Compound, Space group, Case, Theory, Remark, Result, experiment
CuAg2AsS4, No. 121, -, r2SCAN meta-GGA, -, mass per unit volume 4.78 g/cm^3; energy relative to competing phases 45 meV atom⁻¹; cohesive energy of the solid 3.20 eV per atom, -
TaAl2ZnS6, No. 13, -, r²SCAN+rVV10, -, ΔEf -1.18 eV per atom, -
Li2FeF4, P42/mnm, -, r²SCAN+U, -, ΔEf -2.78 eV per atom, -
ordered MoTe1.5Se0.5, No. 156, -, r²SCAN+rVV10, the crystal is unstable, energy release (−ΔE) on reactive uptake of O2 5.63 eV per molecule, -
Al3MnC3, No. 160, -, r2SCAN meta-GGA, -, modulus of elasticity in shear 81 GPa; Young's modulus of elasticity 206 GPa, -
Sn2BeN2, No. 6, -, r2SCAN meta-GGA, -, V/N 14.3 Å^3/atom, -
MoNi3O6, No. 5, -, r²SCAN+U, -, largest site-resolved magnetic moment 1.67 Bohr magnetons; μ0M 0.00 T; FM stabilisation energy against the most favourable competing order -38 meV per magnetic atom, -
InWBa3P4, No. 2, -, r2SCAN meta-GGA, -, mass per unit volume 5.31 g/cm^3; energy relative to competing phases 110 meV atom⁻¹; cohesive energy of the solid 4.22 eV per atom; N(EF) 0.51 per eV per atom, -
Ge2TaO6, No. 14, -, r2SCAN meta-GGA, -, mass per unit volume 7.68 g/cm^3; energy relative to competing phases 139 meV atom⁻¹; cohesive energy of the solid 5.76 eV per atom, -
Ta3N4, I-43d, (110) surface, r2SCAN meta-GGA, perhaps lowered by a distortion, E_surf 0.43 J/m², -
KFeSe2, C2/c, -, r²SCAN+rVV10, -, V/N 27.3 Å^3/atom, -
Mn2Na2Cs3F9, No. 139, -, r²SCAN+U, -, "Debye velocity vD 2.45 km s⁻¹; maximum speed of sound in any direction 4.64 km s⁻¹; minimum sound velocity over all directions 1.93 km s⁻¹; characteristic acoustic impedance of the polycrystalline material 19.0 MRayl; κ_min (Cahill, 300 K) 0.69 W m⁻¹ K⁻¹", -
InCr2Nb3, No. 227, -, r2SCAN meta-GGA, -, ΔEf 0.26 eV per atom, -
BeSrRb2H6, No. 11, -, r2SCAN meta-GGA, -, calculated electronic band gap 3.86 eV, -
Th3IrH4O4, P4/mmm, -, r²SCAN+rVV10, -, V/N 11.9 Å^3/atom, -
CaC2, No. 2, -, r2SCAN meta-GGA, -, ΔEf -0.14 eV per atom, "CaC2 (I4/mmm): formation enthalpy -62.76 kJ/mol, or -0.21682 eV/atom (298 K)"
WNiSiO6, No. 33, -, r²SCAN+U, -, mass per unit volume 6.15 g/cm^3; energy relative to competing phases 87 meV atom⁻¹, -
CaLiP, No. 189, -, the RPA on formation and cohesion (on r²SCAN's orbitals), -, RPA formation energy -1.16 eV per atom; cohesive energy E_coh from ACFDT-RPA 3.27 eV per atom, -
Zn2Y2O5, No. 29, -, r2SCAN meta-GGA, -, V/N 13.2 Å^3/atom, -
VSbO4Se, No. 4, -, r²SCAN+U+rVV10, -, ΔEf -1.73 eV per atom, -
Rh6Sc4Y3B8, No. 191, -, r2SCAN meta-GGA, -, V/N 13.6 Å^3/atom, -
PuTh8GdLa5, No. 156, -, r2SCAN meta-GGA, -, mass per unit volume 9.77 g/cm^3; energy relative to competing phases 26 meV atom⁻¹; cohesive energy of the solid 4.95 eV per atom; N(EF) 1.25 per eV per atom, -
(0001)-oriented Ni5O8 surface, No. 166, -, r²SCAN+U, -, ionisation energy 5.08 eV, -
Ta3BC2, No. 141, -, r2SCAN meta-GGA, -, bulk modulus B0 318 GPa, -
Fe3Sr2PoO6, No. 131, -, r2SCAN meta-GGA, -, ΔEf -2.03 eV per atom, -
TaMo2O6, P-421m, -, r²SCAN+U, -, modulus of elasticity in shear 95 GPa; Young's modulus of elasticity 252 GPa, -
Sr3La2Sb4, R3, -, r2SCAN meta-GGA, -, ΔEf -1.33 eV per atom, -
Nb2Sn2O5, No. 12, -, r²SCAN+rVV10, the magnetic order is undecided, magnetization M 0.02 μB per atom, -
LiNbCrB6, P63/mmc, no spin, r2SCAN meta-GGA, -, V/N 8.2 Å^3/atom, -
BNO4, No. 14, -, diffusion Monte Carlo on cohesion (with LDA's fixed nodes), -, diffusion Monte Carlo cohesive energy 4.65 eV per atom, -
HfTe2Se3, No. 63, -, r²SCAN+rVV10, -, bulk modulus B0 26 GPa, -
AgIr, No. 164, -, r2SCAN meta-GGA, -, magnetization M 0.00 μB per atom, -